Relaxed structures from a DFT study of Nb on Hf's site near the interface of amorphous HfO2 on amorphous SiO2

They can include metastable forms and reference structures, such as a clean host or a free molecule. Learned potentials proposed many of the starting structures, and made any amorphous part.

A periodic cell (Hf39NbO150Si35, charge -2, net moment 1 μB), relaxed in HSE06:
225
Lattice="11 0 0 0 11 0 0 0 24.3671" pbc="T T T"
O 7.151 3.951 0.065
Nb 3.709 10.907 0.075
Si 8.024 2.528 0.171
O 0.601 9.006 0.46
O 1.246 3.39 0.555
O 7.053 1.407 0.875
O 9.367 2.931 0.986
O 8.87 5.989 1.115
Hf 10.656 4.826 1.161
Hf 4.322 7.579 1.227
O 4.99 9.633 1.374
O 2.072 0.091 1.535
O 6.283 6.859 1.457
O 8.741 8.757 1.462
Hf 0.029 10.623 1.54
O 4.281 1.075 1.629
Hf 7.329 10.332 1.611
O 9.121 0.291 1.957
Hf 2.383 2.184 1.99
Hf 7.415 5.32 2.421
O 0.62 6.016 2.417
O 4.138 3.368 2.483
O 3.343 6.464 2.551
O 2.963 8.785 2.593
O 0.305 1.505 2.761
O 7.397 3.249 2.812
Hf 5.739 2.144 2.867
O 9.773 4.314 3.019
O 0.059 9.082 3.001
Hf 3.782 10.523 3.011
O 5.991 0.127 3.054
Hf 9.342 2.156 3.053
O 1.707 3.604 3.412
Hf 9.232 8.239 3.425
O 7.506 9.318 3.429
Hf 1.57 7.639 3.497
Hf 3.729 4.932 3.747
O 5.769 5.243 3.654
O 2.782 1.175 3.819
O 8.001 6.559 3.894
O 8.375 0.857 4.347
Hf 0.207 4.916 4.414
O 10.636 7.012 4.536
O 5.544 1.797 4.82
O 2.038 5.945 4.762
Hf 1.284 2.052 4.937
O 10.211 2.795 4.934
O 4.428 10.013 4.851
Hf 6.445 10.178 4.89
O 2.07 8.673 5.21
O 9.305 9.002 5.341
O 3.849 3.841 5.447
Hf 6.509 6.197 5.391
O 6.053 8.229 5.405
O 0.288 0.294 5.521
O 4.422 6.295 5.573
O 1.291 3.857 5.898
O 7.397 4.433 5.886
Hf 9.252 0.12 5.979
O 10.107 5.284 6.194
Hf 4.05 8.344 6.167
Hf 4.501 2.203 6.443
Hf 9.852 7.297 6.445
Hf 8.994 3.571 6.548
O 2.491 1.602 6.588
O 7.346 10.554 6.646
Hf 2.734 5.136 6.684
Hf 1.085 9.865 6.747
O 7.936 6.815 6.976
O 8.552 1.677 7.055
O 0.526 7.954 7.329
O 2.948 9.786 7.323
O 4.998 0.464 7.446
O 3.176 6.998 7.574
O 10.016 10.101 7.61
O 6.026 2.756 7.726
O 5.105 8.668 7.899
O 3.465 3.616 8.006
O 0.049 2.929 8.091
O 1.269 5.457 8.122
Hf 6.904 0.865 8.181
O 5.633 5.66 8.329
O 1.072 0.206 8.439
Hf 1.811 2.075 8.489
O 8.807 4.143 8.493
Hf 7.692 5.923 8.822
Hf 4.082 10.348 8.938
Hf 1.742 7.317 9.012
Hf 10.804 4.556 9.223
O 9.679 6.447 9.185
Hf 5.167 3.845 9.27
Hf 4.851 7.339 9.349
O 3.419 1.27 9.518
O 6.171 10.375 9.53
Hf 10.352 10.564 9.546
O 8.482 1.018 9.576
O 3.199 8.616 9.673
O 6.922 7.473 9.817
O 0.462 8.803 9.811
O 3.395 6.06 10.056
O 5.994 2.09 10.172
O 6.936 4.489 10.18
O 1.417 3.481 10.301
Hf 8.031 2.779 10.535
O 9.06 9.199 10.549
O 0.848 6.117 10.585
O 0.043 0.886 10.825
O 9.858 3.619 10.895
Hf 10.286 7.533 10.914
Hf 7.09 9.284 10.924
O 4.029 3.683 11.009
O 5.149 8.319 11.304
O 3.989 10.613 11.306
Hf 4.268 1.673 11.429
Hf 2.503 4.998 11.475
Hf 0.292 2.514 11.814
O 8.927 6.545 12.041
Si 4.213 9.3 12.204
O 7.288 10.769 12.178
O 2.414 1.881 12.355
O 7.968 2.272 12.413
O 0.276 7.907 12.574
Si 7.044 1.098 13.045
O 5.497 1.56 12.965
O 0.956 4.266 12.976
O 3.428 5.829 13.046
O 7.247 8.172 13.044
O 2.927 8.676 12.967
Si 8.37 7.039 13.439
O 5.181 9.707 13.473
O 0.296 1.783 13.696
Si 1.842 1.394 13.816
O 2.011 10.83 13.998
Si 0.035 7.607 14.116
Si 6.136 8.633 14.181
O 9.592 4.125 14.316
O 7.69 5.882 14.333
Si 2.322 9.314 14.338
Si 0.188 4.543 14.401
Si 4.292 5.997 14.373
O 5.318 7.271 14.426
O 9.444 7.812 14.386
O 7.511 0.821 14.58
O 5.073 4.588 14.626
O 0.381 6.124 14.615
O 2.738 2.161 14.903
O 0.999 8.613 14.924
Si 8.395 4.735 15.232
O 7.009 9.332 15.361
O 3.41 9.28 15.534
O 3.431 6.234 15.744
O 7.204 3.787 15.828
O 0.694 3.88 15.786
Si 7.66 10.792 15.787
Si 5.582 3.89 15.995
O 4.901 2.443 16.289
Si 3.35 1.992 16.379
O 9.193 10.821 16.36
O 9.182 5.378 16.488
O 0.263 1.458 16.811
O 3.055 0.5 16.885
Si 3.348 9.932 17.003
O 6.809 0.279 17.069
Si 0.859 2.96 17.089
O 5.038 4.805 17.238
Si 4.156 6.175 17.191
O 2.456 2.911 17.374
O 5.239 7.352 17.432
Si 10.01 0.67 17.482
O 4.739 9.857 17.738
O 2.331 9.062 17.896
Si 8.895 5.724 18.027
O 7.535 6.518 18.113
O 9.119 1.838 18.201
Si 6.152 10.366 18.207
O 3.032 6.451 18.316
O 0.119 3.493 18.437
Si 6.398 7.519 18.547
O 7.001 9.019 18.496
O 10.086 6.61 18.622
O 10.515 10.719 18.697
O 8.677 4.356 18.841
Si 2.571 7.875 18.978
Si 9.661 3.111 19.054
O 5.963 0.204 19.552
O 1.194 7.633 19.698
Si 10.662 7.317 19.945
O 5.894 7.135 20.029
O 3.637 8.39 20.078
Si 9.966 10.318 20.177
O 9.921 8.715 20.267
O 8.466 10.855 20.334
Si 7.045 0.508 20.696
O 9.658 2.844 20.66
O 7.175 2.106 20.757
Si 4.698 7.607 21.023
O 10.55 6.332 21.211
O 10.875 10.984 21.338
Si 8.319 2.879 21.585
O 3.929 6.32 21.617
O 7.768 4.352 21.885
O 5.296 8.603 22.13
O 6.539 10.951 22.089
O 1.097 2.065 22.469
O 1.172 7.783 22.646
Si 0.569 0.531 22.695
Si 10.806 6.845 22.738
O 2.651 4.245 22.801
O 5.21 4.366 22.768
Si 3.889 5.312 22.89
O 1.874 10.481 22.931
O 8.491 2.144 23.02
Si 5.722 9.916 23.03
Si 6.737 4.793 23.056
O 6.883 6.356 23.203
O 9.526 7.712 23.166
Si 1.99 2.952 23.503
Si 1.634 8.96 23.641
O 0.005 5.608 23.734
O 10.751 0.441 24.051
O 3.054 1.88 24.127
O 6.954 9.366 24.064
O 3.882 6.202 24.218
O 3.17 8.897 24.21
Hf 8.001 7.53 24.36

A periodic cell (Hf39NbO150Si35, charge -2, net moment 1 μB), relaxed in HSE06:
225
Lattice="11 0 0 0 11 0 0 0 24.3671" pbc="T T T"
Nb 3.525 0.046 0.043
O 7.017 3.723 0.045
Si 8.028 2.456 0.201
Hf 7.988 7.382 0.167
O 0.673 9.02 0.491
O 1.151 3.441 0.555
O 7.137 1.339 1.003
O 9.327 2.905 1.08
Hf 4.192 7.705 1.073
Hf 10.612 4.75 1.225
O 6.144 8.079 1.238
O 2.007 0.326 1.491
O 8.686 5.854 1.506
O 8.867 8.649 1.483
Hf 7.297 10.113 1.488
Hf 0.043 10.646 1.517
O 4.25 1.244 1.642
O 9.105 0.13 1.978
Hf 2.488 2.373 1.954
O 0.637 5.983 2.373
O 3.399 6.52 2.532
O 3.009 8.849 2.456
O 4.282 3.478 2.632
Hf 5.765 2.004 2.762
O 5.816 10.864 2.788
O 0.167 1.381 2.898
Hf 3.656 10.659 2.927
O 7.414 3.128 2.986
O 0.183 9.151 2.997
Hf 9.238 1.919 3.07
O 9.822 4.199 3.247
O 1.511 3.56 3.324
Hf 7.925 5.054 3.259
Hf 1.651 7.682 3.44
Hf 9.334 8.368 3.441
O 7.532 9.288 3.412
O 6.019 5.619 3.672
O 2.726 1.266 3.788
Hf 4.061 5.147 3.788
O 8.127 0.692 4.302
Hf 0.399 5.003 4.369
O 8.301 6.773 4.397
O 10.814 7.07 4.447
O 5.489 1.525 4.716
O 2.194 5.954 4.719
Hf 1.178 1.988 4.848
O 4.394 9.975 4.779
Hf 6.428 10.259 4.785
O 9.997 2.363 5.095
O 2.096 8.66 5.17
O 9.453 9.126 5.345
O 3.953 3.872 5.409
O 0.291 0.219 5.475
O 7.632 4.483 5.453
O 6.103 8.302 5.492
O 4.486 6.349 5.594
Hf 6.548 6.377 5.67
O 1.292 3.824 5.811
Hf 9.215 0.3 5.972
O 10.181 5.264 6.086
Hf 4.02 8.416 6.13
Hf 9.796 7.274 6.239
Hf 4.455 2.141 6.338
O 2.454 1.585 6.528
Hf 9.048 3.585 6.51
Hf 2.754 5.097 6.649
O 7.296 10.629 6.598
Hf 0.957 9.854 6.739
O 8.407 1.773 7.101
O 8.023 6.789 7.111
O 0.399 7.928 7.253
O 2.819 9.67 7.397
O 4.895 0.451 7.471
O 3.179 6.95 7.537
O 5.93 2.787 7.618
O 9.925 10.233 7.594
O 5.061 8.684 7.896
O 0.039 2.941 8.038
O 3.417 3.58 7.968
O 1.263 5.451 8.075
O 5.797 5.683 8.133
Hf 6.805 0.884 8.164
O 1.01 0.215 8.389
Hf 1.804 2.042 8.427
O 8.814 4.165 8.452
Hf 1.675 7.367 8.845
Hf 7.773 5.923 8.956
Hf 4.023 10.278 8.959
Hf 5.108 3.919 9.238
Hf 10.839 4.534 9.222
Hf 4.887 7.297 9.312
O 9.751 6.373 9.355
O 3.34 1.199 9.513
O 6.118 10.37 9.549
Hf 10.276 10.61 9.525
O 8.444 0.992 9.573
O 3.196 8.445 9.708
O 0.442 8.845 9.718
O 6.924 7.49 9.827
O 3.786 5.724 9.961
O 5.964 2.103 10.063
O 6.901 4.496 10.181
O 1.417 3.504 10.289
Hf 8.008 2.765 10.5
O 1.074 6.225 10.545
O 9.075 9.189 10.568
O 0.029 0.905 10.795
O 9.849 3.591 10.866
Hf 10.386 7.583 10.939
Hf 7.089 9.291 10.921
O 4.019 3.572 11.028
O 5.158 8.283 11.304
O 3.925 10.532 11.279
Hf 4.248 1.607 11.379
Hf 2.592 4.988 11.429
Hf 0.306 2.515 11.805
O 9.003 6.571 12.045
Si 4.209 9.248 12.204
O 7.321 10.772 12.172
O 2.409 1.823 12.34
O 7.926 2.294 12.377
O 0.332 7.943 12.615
O 5.479 1.516 12.916
Si 7.034 1.101 13.02
O 0.978 4.26 12.963
O 3.463 5.83 13.024
O 7.281 8.177 13.027
O 2.953 8.636 13.024
Si 8.411 7.053 13.432
O 5.198 9.703 13.443
O 0.299 1.774 13.684
Si 1.841 1.365 13.808
O 1.995 10.801 14.016
Si 0.064 7.607 14.148
Si 6.162 8.639 14.157
O 9.605 4.129 14.319
O 7.718 5.894 14.315
Si 0.206 4.532 14.389
Si 4.314 6.011 14.365
O 5.346 7.279 14.408
O 9.472 7.822 14.4
Si 2.34 9.297 14.38
O 7.508 0.853 14.555
O 5.086 4.601 14.626
O 0.401 6.112 14.611
O 2.739 2.136 14.895
O 1.029 8.587 14.985
Si 8.411 4.754 15.232
O 7.03 9.35 15.332
O 3.425 9.295 15.58
O 3.47 6.268 15.748
O 7.218 3.809 15.828
O 0.695 3.866 15.78
Si 7.649 10.821 15.759
Si 5.596 3.91 15.998
O 4.9 2.469 16.284
Si 3.354 2.004 16.374
O 9.168 10.867 16.361
O 9.185 5.416 16.488
O 0.254 1.46 16.843
O 3.076 0.519 16.912
O 6.756 0.303 17.01
Si 3.346 9.951 17.047
Si 0.857 2.964 17.096
O 5.062 4.831 17.241
Si 4.207 6.218 17.193
O 2.457 2.924 17.366
O 5.321 7.368 17.421
Si 9.989 0.682 17.503
O 4.73 9.852 17.795
Si 8.944 5.755 18.039
O 2.328 9.097 17.961
O 7.621 6.6 18.183
Si 6.147 10.413 18.189
O 9.122 1.847 18.259
O 3.107 6.519 18.339
O 0.124 3.506 18.445
O 7.019 9.086 18.503
O 10.172 6.598 18.629
Si 6.445 7.574 18.564
O 10.455 10.681 18.69
O 8.691 4.382 18.838
Si 2.61 7.912 19.039
Si 9.67 3.139 19.085
O 5.984 0.318 19.49
O 1.25 7.607 19.776
O 5.922 7.199 20.047
Si 10.707 7.291 19.981
O 3.67 8.447 20.147
Si 9.935 10.296 20.184
O 9.958 8.691 20.301
O 8.419 10.793 20.376
Si 7.037 0.551 20.673
O 9.676 2.914 20.697
O 7.226 2.133 20.783
Si 4.744 7.651 21.069
O 10.541 6.276 21.221
O 10.826 0.04 21.303
Si 8.349 2.905 21.643
O 3.961 6.385 21.672
O 6.396 0.006 22.023
O 7.747 4.356 21.977
O 5.402 8.601 22.202
O 1.078 2.07 22.494
Si 0.518 0.537 22.681
O 5.133 4.311 22.7
O 1.076 7.708 22.703
O 2.526 4.357 22.754
Si 10.73 6.752 22.773
Si 3.857 5.308 22.89
O 1.789 10.452 22.876
O 8.551 2.113 23.05
Si 6.18 9.77 23.016
Si 6.644 4.671 23.14
O 9.42 7.533 23.214
Si 1.917 3.049 23.493
O 6.755 6.199 23.523
Si 1.623 8.93 23.607
O 10.853 5.509 23.794
O 7.544 9.337 23.763
O 10.69 0.432 24.028
O 3.187 8.804 24.034
O 3.055 2.146 24.186
O 3.909 6.103 24.276
O 5.411 10.355 24.305

A periodic cell (Hf39NbO150Si35, charge -3, net moment 2 μB), relaxed in HSE06:
225
Lattice="11 0 0 0 11 0 0 0 24.3671" pbc="T T T"
O 7.136 3.942 0.041
Nb 3.73 10.852 0.048
Si 8.023 2.534 0.169
O 0.632 9.006 0.476
O 1.218 3.43 0.551
O 7.073 1.42 0.903
O 9.366 2.943 0.98
O 8.852 5.986 1.119
Hf 10.648 4.836 1.158
Hf 4.284 7.579 1.206
O 6.274 6.851 1.438
O 4.995 9.585 1.408
O 8.724 8.732 1.473
Hf 0.059 10.63 1.541
O 2.058 0.155 1.571
Hf 7.331 10.328 1.608
O 4.298 1.098 1.671
O 9.138 0.282 1.956
Hf 2.425 2.206 1.955
Hf 7.379 5.343 2.407
O 0.613 6.037 2.416
O 4.164 3.4 2.484
O 3.329 6.494 2.587
O 2.896 8.809 2.552
O 0.295 1.53 2.81
Hf 5.744 2.133 2.843
O 7.387 3.284 2.805
O 6.013 0.124 3.045
Hf 9.342 2.164 3.041
O 9.803 4.304 3.017
O 0.047 9.089 3.009
Hf 3.755 10.535 2.968
O 1.731 3.637 3.413
Hf 9.227 8.24 3.421
Hf 1.558 7.646 3.488
O 7.521 9.331 3.453
Hf 3.711 4.934 3.743
O 5.751 5.279 3.669
O 2.798 1.208 3.833
O 7.991 6.563 3.897
O 8.376 0.878 4.348
Hf 0.209 4.915 4.416
O 10.624 7.005 4.54
O 5.558 1.765 4.82
O 2.028 5.952 4.782
O 4.406 10.003 4.825
Hf 1.279 2.052 4.9
O 10.198 2.813 4.945
Hf 6.419 10.201 4.876
O 2.056 8.676 5.219
Hf 6.495 6.215 5.385
O 6.044 8.242 5.411
O 9.327 9.008 5.352
O 0.284 0.301 5.525
O 3.876 3.862 5.462
O 4.408 6.316 5.593
O 1.301 3.848 5.902
O 7.382 4.451 5.908
Hf 9.246 0.122 5.964
O 10.108 5.282 6.211
Hf 4.04 8.356 6.156
Hf 4.499 2.195 6.415
Hf 9.852 7.299 6.44
Hf 8.983 3.575 6.538
O 2.495 1.597 6.578
O 7.34 10.557 6.636
Hf 2.732 5.145 6.679
Hf 1.076 9.868 6.741
O 7.937 6.828 6.983
O 8.546 1.68 7.055
O 0.516 7.959 7.342
O 2.937 9.79 7.327
O 4.992 0.462 7.445
O 3.173 7.006 7.591
O 10.011 10.119 7.616
O 6.016 2.749 7.723
O 5.097 8.675 7.902
O 3.453 3.617 8.014
O 0.048 2.925 8.109
O 1.265 5.46 8.132
Hf 6.903 0.862 8.165
O 5.622 5.658 8.335
O 1.074 0.211 8.452
Hf 1.82 2.082 8.459
O 8.804 4.139 8.498
Hf 7.685 5.919 8.812
Hf 4.072 10.352 8.932
Hf 1.736 7.322 9.015
Hf 10.8 4.556 9.226
O 9.666 6.441 9.207
Hf 5.159 3.837 9.259
Hf 4.841 7.341 9.341
O 3.413 1.274 9.523
O 6.167 10.377 9.529
Hf 10.352 10.568 9.545
O 8.473 1.019 9.575
O 3.192 8.624 9.683
O 6.914 7.469 9.817
O 0.456 8.807 9.822
O 3.386 6.07 10.067
O 5.987 2.091 10.179
O 6.93 4.484 10.177
O 1.412 3.487 10.313
Hf 8.027 2.778 10.529
O 9.051 9.198 10.546
O 0.842 6.124 10.596
O 0.017 0.876 10.856
O 9.852 3.619 10.903
Hf 10.278 7.536 10.915
Hf 7.082 9.284 10.912
O 4.025 3.686 11.01
O 5.146 8.32 11.31
O 3.987 10.616 11.316
Hf 4.266 1.676 11.425
Hf 2.498 4.999 11.472
Hf 0.289 2.515 11.812
O 8.933 6.54 12.058
Si 4.211 9.3 12.208
O 7.279 10.758 12.185
O 2.412 1.879 12.359
O 7.963 2.264 12.41
O 0.263 7.929 12.58
Si 7.039 1.092 13.044
O 5.492 1.557 12.969
O 0.958 4.269 12.98
O 7.243 8.165 13.049
O 2.923 8.678 12.974
O 3.425 5.825 13.053
Si 8.368 7.038 13.448
O 5.174 9.702 13.484
O 0.297 1.794 13.705
Si 1.839 1.395 13.818
O 2 10.83 14.008
Si 0.026 7.615 14.119
Si 6.134 8.63 14.185
O 9.596 4.119 14.32
O 7.691 5.877 14.34
Si 2.317 9.314 14.345
Si 0.19 4.547 14.4
Si 4.292 5.991 14.377
O 5.317 7.266 14.434
O 9.437 7.816 14.4
O 7.505 0.818 14.583
O 5.076 4.583 14.628
O 0.372 6.129 14.609
O 2.743 2.152 14.907
O 0.996 8.611 14.933
Si 8.397 4.728 15.234
O 7.012 9.329 15.363
O 3.403 9.28 15.543
O 7.207 3.777 15.826
O 0.709 3.898 15.787
O 3.434 6.223 15.751
Si 7.664 10.789 15.791
Si 5.586 3.881 15.995
O 4.906 2.433 16.29
Si 3.354 1.982 16.383
O 9.202 10.824 16.356
O 9.185 5.372 16.487
O 0.27 1.474 16.785
O 3.054 0.494 16.898
Si 3.349 9.924 17.016
O 6.821 0.264 17.082
Si 0.869 2.969 17.084
O 5.045 4.795 17.24
Si 4.165 6.167 17.195
O 2.466 2.912 17.372
O 5.249 7.343 17.424
Si 10.029 0.678 17.471
O 4.746 9.855 17.738
O 2.341 9.047 17.911
Si 8.904 5.725 18.027
O 7.542 6.512 18.112
O 9.137 1.847 18.186
Si 6.159 10.355 18.223
O 3.048 6.439 18.325
O 0.133 3.494 18.436
O 6.997 9.002 18.511
O 10.098 6.617 18.602
Si 6.396 7.501 18.557
O 10.57 10.738 18.675
O 8.693 4.357 18.842
Si 2.588 7.861 18.997
Si 9.675 3.11 19.057
O 5.972 0.195 19.564
O 1.211 7.592 19.707
Si 10.668 7.315 19.937
O 5.879 7.093 20.024
O 3.654 8.384 20.086
O 9.949 8.729 20.228
Si 10.003 10.332 20.153
O 8.501 10.876 20.245
Si 7.085 0.494 20.687
O 7.198 2.095 20.745
O 9.673 2.841 20.658
Si 4.72 7.614 21.048
O 10.502 6.334 21.195
O 10.891 10.987 21.33
Si 8.33 2.873 21.585
O 3.929 6.352 21.665
O 7.775 4.346 21.869
O 5.369 8.623 22.097
O 6.667 10.901 22.082
O 1.113 2.049 22.472
O 1.11 7.786 22.626
Si 0.599 0.51 22.7
O 5.208 4.343 22.705
Si 10.757 6.848 22.729
O 2.625 4.256 22.767
Si 3.889 5.287 22.896
O 1.884 10.44 22.923
O 8.499 2.144 23.02
Si 6.724 4.78 23.03
Si 5.729 9.961 23.033
O 6.864 6.341 23.186
O 9.479 7.716 23.153
Si 1.98 2.969 23.509
Si 1.652 8.916 23.641
O 10.96 5.609 23.717
O 10.763 0.426 24.046
O 3.185 8.721 24.133
O 6.964 9.369 24.08
O 3.037 1.95 24.179
O 3.911 6.089 24.274
Hf 7.958 7.53 24.359

A periodic cell (Hf39NbO150Si35, charge -4, net moment 1 μB), relaxed in HSE06:
225
Lattice="11 0 0 0 11 0 0 0 24.3671" pbc="T T T"
O 7.145 3.936 0.014
Nb 3.796 10.828 0.098
Si 8.036 2.531 0.155
O 1.216 3.44 0.548
O 0.615 9.019 0.473
O 7.1 1.419 0.889
O 9.375 2.949 0.968
O 8.864 5.976 1.117
Hf 10.652 4.832 1.157
Hf 4.286 7.578 1.215
O 6.286 6.79 1.418
O 2.037 0.21 1.549
O 8.689 8.711 1.486
O 5.137 9.47 1.539
Hf 0.055 10.647 1.536
Hf 7.285 10.317 1.588
O 4.336 1.137 1.673
Hf 2.454 2.228 1.938
O 9.144 0.276 1.973
Hf 7.391 5.346 2.405
O 0.63 6.034 2.412
O 4.176 3.427 2.493
O 2.82 8.8 2.487
O 3.361 6.512 2.626
O 0.292 1.542 2.842
O 7.393 3.291 2.798
Hf 3.711 10.528 2.849
Hf 5.749 2.146 2.859
O 6.059 0.17 3.042
Hf 9.342 2.163 3.032
O 9.806 4.312 3.014
O 0.034 9.091 3.009
O 1.738 3.654 3.415
Hf 9.214 8.255 3.42
Hf 1.542 7.646 3.476
O 7.539 9.364 3.489
O 5.763 5.272 3.69
O 2.811 1.228 3.828
Hf 3.717 4.94 3.755
O 7.987 6.575 3.904
O 8.396 0.925 4.366
Hf 0.212 4.904 4.417
O 10.611 6.99 4.532
O 5.572 1.746 4.847
O 2.022 5.952 4.799
O 4.384 9.959 4.772
Hf 1.284 2.044 4.872
O 10.204 2.844 4.946
Hf 6.371 10.222 4.857
O 2.033 8.671 5.222
Hf 6.494 6.225 5.383
O 6.046 8.241 5.422
O 9.364 9.01 5.369
O 0.279 0.308 5.532
O 3.895 3.87 5.481
O 4.402 6.323 5.595
Hf 9.236 0.105 5.95
O 1.317 3.832 5.911
O 7.389 4.461 5.935
Hf 4.036 8.364 6.129
O 10.121 5.274 6.233
Hf 4.494 2.189 6.414
Hf 9.859 7.29 6.431
Hf 8.989 3.565 6.534
O 2.498 1.584 6.577
O 7.328 10.555 6.619
Hf 2.729 5.147 6.676
Hf 1.068 9.864 6.73
O 7.948 6.836 6.99
O 8.548 1.672 7.062
O 2.929 9.788 7.319
O 4.99 0.452 7.439
O 0.509 7.958 7.357
O 3.174 7.005 7.601
O 10.009 10.133 7.628
O 6.011 2.738 7.736
O 5.088 8.681 7.897
O 3.446 3.615 8.025
Hf 6.907 0.85 8.148
O 0.044 2.917 8.124
O 1.264 5.458 8.143
O 5.616 5.652 8.332
Hf 1.823 2.08 8.439
O 1.081 0.205 8.467
O 8.803 4.128 8.507
Hf 7.683 5.909 8.8
Hf 4.061 10.35 8.919
Hf 1.733 7.322 9.014
Hf 10.797 4.553 9.229
O 9.656 6.429 9.23
Hf 5.152 3.833 9.26
Hf 4.836 7.34 9.323
O 3.413 1.276 9.522
O 6.162 10.376 9.526
Hf 10.357 10.564 9.547
O 8.461 1.014 9.578
O 3.189 8.624 9.687
O 6.909 7.464 9.81
O 0.453 8.805 9.835
O 3.388 6.07 10.073
O 5.979 2.093 10.198
O 6.923 4.482 10.176
O 1.407 3.49 10.325
Hf 8.022 2.776 10.519
O 9.046 9.191 10.547
O 0.842 6.127 10.605
O 10.998 0.871 10.877
O 9.845 3.619 10.912
Hf 10.274 7.532 10.918
Hf 7.075 9.28 10.899
O 4.019 3.685 11.017
O 5.145 8.317 11.31
O 3.982 10.615 11.319
Hf 4.265 1.674 11.421
Hf 2.495 5 11.47
Hf 0.283 2.516 11.812
O 8.939 6.534 12.078
Si 4.207 9.297 12.203
O 7.269 10.746 12.189
O 2.407 1.875 12.361
O 7.957 2.257 12.406
O 0.256 7.936 12.589
Si 7.032 1.087 13.039
O 5.485 1.55 12.975
O 0.953 4.272 12.984
O 2.917 8.678 12.971
O 3.422 5.823 13.06
O 7.239 8.159 13.056
Si 8.367 7.04 13.46
O 5.165 9.697 13.486
O 0.295 1.803 13.713
Si 1.834 1.395 13.817
O 1.982 10.828 14.01
Si 0.02 7.617 14.124
Si 6.129 8.629 14.186
O 9.592 4.115 14.331
Si 2.311 9.314 14.341
Si 0.186 4.546 14.401
O 7.689 5.88 14.355
Si 4.289 5.99 14.382
O 5.313 7.265 14.442
O 9.432 7.822 14.413
O 7.5 0.817 14.583
O 5.077 4.583 14.635
O 0.36 6.129 14.613
O 2.746 2.144 14.907
O 0.996 8.606 14.94
Si 8.398 4.731 15.245
O 7.007 9.332 15.364
O 3.4 9.283 15.536
O 7.207 3.781 15.84
O 0.714 3.901 15.787
O 3.429 6.217 15.755
Si 7.665 10.79 15.79
Si 5.585 3.88 16.002
O 4.907 2.43 16.291
O 9.208 10.826 16.344
Si 3.355 1.978 16.382
O 9.192 5.378 16.493
O 0.276 1.474 16.779
O 3.053 0.492 16.901
Si 3.353 9.921 17.011
O 6.836 0.262 17.09
Si 0.871 2.969 17.081
O 5.037 4.789 17.246
Si 4.156 6.161 17.201
O 2.468 2.911 17.37
O 5.237 7.338 17.432
Si 10.031 0.679 17.463
O 4.759 9.856 17.711
O 2.35 9.04 17.905
Si 8.901 5.732 18.032
O 7.529 6.505 18.102
O 9.14 1.855 18.166
Si 6.162 10.352 18.227
O 3.034 6.431 18.326
O 0.135 3.497 18.43
O 6.993 8.993 18.511
O 10.085 6.633 18.613
Si 6.387 7.495 18.564
O 10.572 10.741 18.667
O 8.694 4.36 18.837
Si 9.675 3.111 19.049
Si 2.59 7.859 19
O 5.957 0.187 19.565
O 1.207 7.604 19.701
Si 10.666 7.328 19.948
O 5.877 7.084 20.028
O 3.664 8.38 20.075
Si 9.994 10.347 20.15
O 9.952 8.743 20.234
O 8.485 10.873 20.197
O 9.673 2.839 20.645
Si 7.077 0.484 20.689
O 7.2 2.086 20.73
Si 4.724 7.622 21.061
O 10.509 6.342 21.199
O 10.859 0.026 21.322
Si 8.329 2.868 21.573
O 3.925 6.362 21.67
O 7.766 4.34 21.842
O 5.373 8.639 22.089
O 6.694 10.888 22.084
O 1.127 2.042 22.479
O 1.127 7.769 22.65
Si 0.596 0.506 22.702
O 5.204 4.346 22.689
Si 10.767 6.847 22.741
O 2.615 4.267 22.751
Si 3.885 5.288 22.897
O 1.844 10.413 22.889
O 8.516 2.145 23.004
Si 6.723 4.776 23.014
Si 5.716 9.985 23.056
O 6.871 6.338 23.157
O 9.487 7.711 23.159
Si 1.991 2.975 23.511
O 10.957 5.593 23.709
Si 1.656 8.926 23.653
O 10.748 0.439 24.042
O 6.99 9.345 24.053
O 3.065 1.998 24.195
O 3.185 8.718 24.161
O 3.911 6.074 24.281
Hf 7.95 7.522 24.353
